Simulation summary

formula, functional, shortest Mo-C bond length to the leaving ligand in the reactant [angstrom], "longest Mo-C contact to the leaving ligand before dissociation, in the reactant [angstrom]", sum of Wiberg-Mayer bond orders to the leaving ligand, Bader charge of the leaving ligand in the reactant [e], unrelaxed electronic dissociation energy [kJ/mol]
gas-phase reaction Mo(EtCp)2H2 → Mo(EtCp)H2 + EtCp, PBE0-D3(BJ), 2.226, 2.336, 1.71, -0.38, 592